Calculated properties

Task: estimate the PBEsol result for In4NSb3 (P3m1).
Answer: volume per atom 29 Å³/atom

Q: What does PBEsol give for Cu2SiSe3 (Cc)?
A: The strong-absorption edge at α = 10 × 10⁴ cm⁻¹ is 1.251 eV, the reflectance at 589 nm is 34.46 %, the optical constant n at 589 nm is 3.533, the 589 nm extinction coefficient is 1.006, the optical constant n at 193 nm is 2.114 and the 193 nm extinction coefficient is 2.122.

Q: What does BEEF-vdW give for Ru2Pt (P-3m1) (at 20 GPa)?
A: The magnetization M is 0.4 μB/atom.

Task: estimate the PET-OMAD-S+D3(BJ) (machine-learned potential) result for CF4 (C2/c) (at 4 GPa) (remark: without LO-TO splitting).
Answer: highest phonon wavenumber at q = 0 (without LO–TO splitting) 1274 1/cm

Task: estimate the LDA result for Si5NbAl2C4 (P3m1).
Answer: average DOS within approximately ±0.4 eV of the Fermi level 0.284 states/eV per atom

Task: estimate the PBEsol result for Ti4B2SnPb (P2/m) (remark: without LO-TO splitting).
Answer: highest phonon wavenumber at q = 0 (without LO–TO splitting) 650 1/cm

Q: What does HSE06 give for Ga2InLa6 (P-62m)?
A: The theoretical band gap is 0.0 eV.

Q: What does rev-vdW-DF2 give for ordered Cd0.5Hg0.5S (R3m) (+1.5% biaxial strain in the (10-10) plane)?
A: The volume per atom is 26 Å³/atom.